Simulation summary

* Cu2HfTe3 [C2/m], temperature: 600, bands: hse06, carriers: holes, doping: 19: AMSET without the carriers' screening of phonons (r²SCAN's bands fitted to HSE06's, with spin-orbit coupling) μp at 600 K from AMSET 130 cm²/(V s), μh (AMSET, 600 K, second-best axis) 72 cm²/(V s), relative contribution of polar optical phonons to hole scattering in the pure crystal at 600 K 92 %, polar optical phonon scattering rate of holes in the pure crystal at 600 K 36.0 per ps, AMSET-calculated mobility at 600 K for a hole concentration of 10¹⁹ cm⁻³ 103 cm²/(V s), AMSET electrical conductivity at 600 K for a hole concentration of 10¹⁹ cm⁻³ 170 S/cm
* CuGaTeSe [Cc], temperature: 600, bands: hse06, carriers: holes, doping: 19: AMSET without the carriers' screening of phonons (r²SCAN's bands fitted to HSE06's, with spin-orbit coupling) μp at 600 K from AMSET 61 cm²/(V s), μh (AMSET, 600 K, second-best axis) 56 cm²/(V s), relative contribution of polar optical phonons to hole scattering in the pure crystal at 600 K 93 %, polar optical phonon scattering rate of holes in the pure crystal at 600 K 45.2 per ps, AMSET-calculated mobility at 600 K for a hole concentration of 10¹⁹ cm⁻³ 45 cm²/(V s), AMSET electrical conductivity at 600 K for a hole concentration of 10¹⁹ cm⁻³ 71 S/cm
* HgIn2Se4 [P-42m], temperature: 600, bands: hse06, carriers: holes, doping: 19: AMSET without the carriers' screening of phonons (r²SCAN's bands fitted to HSE06's, with spin-orbit coupling) μp at 600 K from AMSET 6 cm²/(V s), μh (AMSET, 600 K, second-best axis) 7 cm²/(V s), relative contribution of polar optical phonons to hole scattering in the pure crystal at 600 K 92 %, polar optical phonon scattering rate of holes in the pure crystal at 600 K 240.9 per ps, AMSET-calculated mobility at 600 K for a hole concentration of 10¹⁹ cm⁻³ 6 cm²/(V s), AMSET electrical conductivity at 600 K for a hole concentration of 10¹⁹ cm⁻³ 10 S/cm
* LiZrPdIn [F-43m], temperature: 600, bands: hse06, carriers: holes, doping: 19: AMSET without the carriers' screening of phonons (r²SCAN's bands fitted to HSE06's, with spin-orbit coupling) μp at 600 K from AMSET 46 cm²/(V s), μh (AMSET, 600 K, second-best axis) 46 cm²/(V s), relative contribution of polar optical phonons to hole scattering in the pure crystal at 600 K 93 %, polar optical phonon scattering rate of holes in the pure crystal at 600 K 48.8 per ps, AMSET-calculated mobility at 600 K for a hole concentration of 10¹⁹ cm⁻³ 40 cm²/(V s), AMSET electrical conductivity at 600 K for a hole concentration of 10¹⁹ cm⁻³ 64 S/cm